First-principles data

InGaF4 (C2/c) by r2SCAN+rVV10 shifted to the HSE06 gap => refractive index along the b axis at 589 nm 1.66, principal refractive index at 589 nm (axis inclined 24° to c) 1.67, refractive index at 589 nm in a direction 47° from the a axis 1.71
TiTaCu2Ge4 (P4mm) by DFT (r2SCAN) => closest Cu–Ge contact distance 2.46 Å, first-neighbor distance r(Ge–Ge) 2.59 Å, closest Ti–Ge contact distance 2.69 Å, closest Ta–Ge contact distance 2.71 Å